Calculated properties

Task: estimate the MACE-MPA-0 (machine-learned potential) result for ScLaOS2 [P4/nmm].
Answer: formation energy from the elements -2.52 eV per atom

Task: estimate the SCAN result for PtNiGe4 [P21212] (remark: doubtful: it includes the strain energy of another functional's geometry).
Answer: formation energy from the elements -0.31 eV per atom

Q: What does r2SCAN give for Mg2Ca3Ge4 [C2/m]?
A: The formation energy from the elements is -0.57 eV per atom.

Task: estimate the PET-OMat-S (machine-learned potential) result for InAg2Sn4 [C2/m].
Answer: formation energy from the elements 0.04 eV per atom